Simulation summary

| Compound | Space group | Case | Method | Conduction-band effective mass [m0] |
|---|---|---|---|---|
| GaAlSSe2 | Cm | Cm-type order, 57% pairs of dissimilar atoms | r2SCAN | 0.24 |